Computed values

[transition-state theory on HSE06-D3(BJ)//r²SCAN+rVV10] chlorinated monoclinic HfO2(-111), with 2.3 terminal Cl and 6.9 bridging Cl per nm², tetrakis(dimethylamido)hafnium adsorbed, 1.31 nm² cell (remark: not checked against measurements; includes the strain of a crowded layer): log10[k_des,mol (s⁻¹)] at 150 °C = 9.6, log10[k_des,mol (s⁻¹)] at 250 °C = 11.5, log10[k_des,mol (s⁻¹)] at 350 °C = 12.7
[r²SCAN+rVV10] clean W(110), reaction Mo(NMe2)4 → Mo(NMe2)3* + NMe2* (Mo(NMe2)4 = tetrakis(dimethylamido)molybdenum) at a full inhibitor layer of butanethiol (bound by BuSH → C4H9S* + ½ H2; 6.1 per nm²), in-plane cell area 1.48 nm² (remark: not checked against measurements; a surface atom is drawn up, over an unknown barrier; from a constrained structure, not a true saddle): saddle-point energy relative to the isolated reactants = 8.39 eV, transition-state energy relative to the adsorbed state = 8.85 eV, change in transition-state energy due to the inhibitor (inhibited − uninhibited, most favorable site on each) = 13.20 eV
[rev-vdW-DF2//r²SCAN+rVV10] bare TiN(100), reaction [C4H9S]* + TiI4 → I* + [C4H9S]TiI3 at a full inhibitor layer of butanethiol (bound by BuSH → C4H9S* + ½ H2; 5.6 per nm²), 1.78 nm² cell (remark: not checked against measurements; its electronic state is in doubt; the reference layer relaxed to a lower form; the top may be a constrained point on the way into the layer): saddle-point energy relative to the isolated reactants = 3.76 eV
[transition-state theory on optB88-vdW//r²SCAN+rVV10] amorphous SiO2 film surface with an areal OH density of 4.1/nm², reaction O-H* + RuCpEt(CO)2 → O-Ru(C5H5)(CO)2* + C2H6 (RuCpEt(CO)2 = dicarbonyl(cyclopentadienyl)(ethyl)ruthenium) at a full inhibitor layer of acetic acid (bound by AcOH + OH* → C2H3O2* + H2O; 3.4 per nm²), supercell area 1.45 nm², p_gas = 10 Pa (remark: not checked against measurements; a higher saddle may lie on the way; a spectator ligand has slipped on or left its metal; an unconfirmed saddle; one patch of a glass that a learned potential made; the separated products may be too high; the slab has a lower form; with estimated vibrations): log10 of net reaction events per site per second at 150 °C, disregarding competing reactions = -27.8, log10 of net reaction events per site per second at 250 °C, disregarding competing reactions = -22.7, log10 of net reaction events per site per second at 350 °C, disregarding competing reactions = -19.3
[r²SCAN+rVV10] clean Ru(0001), reaction CoCp2 → C10H9Co* + H* (by C-H scission; CoCp2 = bis(cyclopentadienyl)cobalt) at a full inhibitor layer of (dimethylamino)trimethylsilane (bound by SiMe3(NMe2) → SiC5H14N* + ½ H2; 1.9 per nm²), less one molecule per cell,, in-plane cell area 1.57 nm² (remark: not checked against measurements; an unconfirmed saddle): saddle-point energy relative to the isolated reactants = -1.27 eV, transition-state energy relative to the adsorbed state = 0.38 eV, change in transition-state energy due to the inhibitor (inhibited − uninhibited, most favorable site on each) = 0.35 eV